Within MS1, Ta substituting for Nb (site 2 of 2) in HfNb2Mo3N6 (P312) (1 in 6) (remark: doubtful: it includes the strain energy of another functional's geometry) is found to have an energy of substitution of 0.2 eV.
An aluminum-on-antimony substitution (Al_Sb) (6-fold site) in Sb₄Te₃ (R-3m) (1 in 16) was studied in r2SCAN meta-GGA, where its energy of substitution equals -0.6 eV.
NaSbSe₂ (C2/m) was studied in DFT (PBEsol), where its onset of the high-absorption region (α ≥ 10/μm) equals 1.755 eV, its power reflection coefficient at 589 nm equals 47.90 %, its index of refraction at 589 nm equals 5.135, its absorption index k at 589 nm equals 1.337, its index of refraction at 193 nm equals 0.856 and its absorption index k at 193 nm equals 1.319.
A neutral calcium vacancy defect (Vac_Ca) (9-fold site) in Ca₅Bi₃O₁₂ (P-62m) (40-atom cell) was studied in r2SCAN meta-GGA, where its mean outward displacement of first-shell atoms from the defect site equals 0.178 Å and its largest displacement of a host atom equals 0.215 Å.
A neutral bismuth-on-zirconium antisite defect (Bi_Zr) (next to 3 Bi, 2 Ga and 10 Zr) in Zr₁₀Ga₃Bi₃ (P-62m) (32-atom cell, from the pure elements) was studied in r2SCAN meta-GGA, where its defect formation enthalpy ΔHf equals 2.2 eV.
ZnGeN2 (I-42d) was studied in GLLB-SC, where its harmonic mean of the directional hole effective masses equals 0.467 m₀.
The (110) surface plane of LaY₄Al₅ (P4/mmm) (10.2 Å film) was studied in r2SCAN meta-GGA, where its γ_surf equals 1.1 J/m^2.
Within mBEEF, Y substituting for Sc in LuScO3 (P63/mmc) (1 in 6) is found to have a calculated maximum gap around the Fermi energy of 3.582 eV and a calculated E_LUMO − E_HOMO of 3.582 eV.
Within HSEsol, the (100) surface plane of CaZn₃Al (I4mm) (8.3 Å film) is found to have a calculated band gap of 0.0 eV.
Within r2SCAN meta-GGA, a neutral niobium vacancy defect (Vac_Nb) (next to 4 Ir and 8 Ru) in Nb₃Ru₇Ir₂ (P-4m2) (48-atom cell) is found to have a mean outward displacement of first-shell atoms from the defect site of -0.087 Å and a largest displacement of a host atom of 0.105 Å.
Within SCAN+rVV10, an arsenic-on-manganese substitution (As_Mn) in L21 Co₂MnGa (12.5% As) is found to have a density of electronic states g(E) within roughly 0.4 eV on either side of the Fermi level of 0.652 states/eV per atom, a spin polarisation in the vicinity of the Fermi level of 18.26 %, a total magnetic moment per cell of 33.69 μB and a maximum local spin moment of 3.124 μB.
Within r2SCAN meta-GGA, Ag₈CuIn₅ (P3m1) is found to have a lattice parameter a of 3.074 Å and a lattice parameter c of 33.57 Å.